First-principles data

With DD-r²SCAN, we obtain for Au at the Zn position in wurtzite zinc(II) oxide in P6_3mc (ground-state configuration in each charge state) (remark: not checked against measurements) a relaxation volume (charge +1, Fermi level at the valence band top) of 11.4 Å³, a relaxation volume (charge +1, Fermi level at the conduction band bottom) of 13.9 Å³, a slope of the formation energy with tensile biaxial strain in the (001) plane (charge +1, Fermi level at the valence band top) of -246 meV/%, a slope of the formation energy with tensile strain under uniaxial stress along [100] (charge +1, Fermi level at the valence band top, minimum over orientations) of -121 meV/% and a slope of the formation energy with tensile strain under uniaxial stress along [100] (charge +1, Fermi level at the valence band top, maximum over orientations) of -41 meV/%. With r²SCAN+rVV10, we obtain for a surface W atom (bonded to 10 W, and to W of the adsorbate; level with the adsorbate-free surface's top heavy atom; one of 2 alike) beside reacted WOCl4 (split into ClOW (on W) and 3 × Cl (on W)) on adsorbate-free W (110) facet (coverage 0.88 × 10¹⁴ cm⁻²) (remark: other products may be lower) a shortest bond length W-W of 2.68 Å, a longest bond length W-W of 3.20 Å and a bond length W-W (to the adsorbate) of 2.54 Å. With RPBE + harmonic transition-state theory on rescaled rev-vdW-DF2 geometries and vibrations, we obtain for inward hopping of H at the Mo (100) facet (10.1 H atoms per nm² adsorbed (8 per cell), weakest-bound atom only, from its best site no deeper than 2.15 Å to the best site in the 2.15–4.3 Å depth range, remaining H left on the surface, over-the-barrier only) (remark: not checked against measurements) a log10 of the rate constant in s⁻¹ (200 °C) of 8.9, a log10 of the rate constant in s⁻¹ (300 °C) of 9.7 and a log10 of the rate constant in s⁻¹ (400 °C) of 10.2. With rev-vdW-DF2, we obtain for the band of the Si-O stretch of OH bonded to Si (mixed with the motion of the slab's own bonds; bend of OH bonded to Si; the higher in wavenumber of 2 such; one mode per cell) at the reacting site after the step O-HfI3* + H → O-HfI2* + HI (earlier: HfI4 binds at O-H and loses I as HI) on α-cristobalite SiO2(101) with a single-silanol density of 4.9 nm⁻² (1.6 nm² supercell) (remark: the product may have lower forms) a mean length of the stretching bonds of 1.633 Å.